r2SCAN predicts that InCuSiSe₄ (#82) has a V/N of 25.2 Å3/atom.